DFT results

transition-state theory on r2SCAN+rVV10 (no better than guessing on published processes) run on bare Ru(0001) versus dried amorphous SiO2, with strained, exposed Si and 1.4 free OH per nm², initial uptake of bis(cyclopentadienyl)ruthenium with no inhibitor, precursor pressure of 10 Pa (remark: this method missed its lab check on sticking probabilities; first steps on ideal surfaces, not a film's selectivity; one patch of a glass that a learned potential made; the limits are for a further step that takes 1 s or no time; the slab has a lower form; this approach missed its lab check on selectivity; uptake on Ru(0001) may be too high) finished: lower limit of log10 of the uptake rate on Ru(0001) over that on dried SiO2 (150 °C) = 7.5, lower limit of log10 of the uptake rate on Ru(0001) over that on dried SiO2 (250 °C) = 6.9, lower limit of log10 of the uptake rate on Ru(0001) over that on dried SiO2 (350 °C) = 6.5, upper limit of log10 of the uptake rate on Ru(0001) over that on dried SiO2 (150 °C) = 17.0, upper limit of log10 of the uptake rate on Ru(0001) over that on dried SiO2 (250 °C) = 16.8, upper limit of log10 of the uptake rate on Ru(0001) over that on dried SiO2 (350 °C) = 15.6